formula, space group, case, functional, remark, energy difference ΔE with respect to the C2 arrangement having 100% dissimilar-atom pairs [meV atom⁻¹]
monoclinic YScSi2O7, C2/c, "C2 ordered phase, 33% dissimilar pairs", AM05, doubtful: it includes the strain energy of another functional's geometry, 18.53